Calculated properties

Cu2InGaSeS3 (space group Cm) by LDA (remark: doubtful: it includes the strain energy of another functional's geometry) => mixing energy relative to Cu2InGaS4 and Cu2InGaSe4 in the I-42m structure 2.473 meV atom⁻¹